First-principles data

SrHfRu2Ge2 [Pmn21, #31] / PET-OMat-S (machine-learned potential) / lowest zone-center optical phonon frequency (negative if imaginary) 54.91 cm-1
ordered Sn0.5Ge0.5S2 [P2/m, #10] / PET-OMat-S+D3(BJ) (machine-learned potential) / lowest zone-center optical phonon frequency (negative if imaginary) 83.83 cm-1
Hf5C2N3 [I4/mmm, #139] / PET-MAD-S 1.6 (machine-learned potential) / lowest zone-center optical phonon frequency (negative if imaginary) 79.59 cm-1
GaAlSbBi [R3m] / DFT (PBE) / lowest zone-center optical phonon frequency (negative if imaginary) 36.36 cm-1
TiSiO4 [Cmmm, #65] / DFT (LDA) / lowest zone-center optical phonon frequency (negative if imaginary) 109.2 cm-1
TiTaNbC3 [I4mm, #107] / PET-MAD-S 1.6 (machine-learned potential) / lowest zone-center optical phonon frequency (negative if imaginary) 121.9 cm-1
ordered In0.4Ga0.6As [C2, #5] / PET-OMat-S (machine-learned potential) / lowest zone-center optical phonon frequency (negative if imaginary) 65.27 cm-1
Li2Ag [R3m, #160] / MACE-MPA-0 (machine-learned potential) / lowest zone-center optical phonon frequency (negative if imaginary) 124.1 cm-1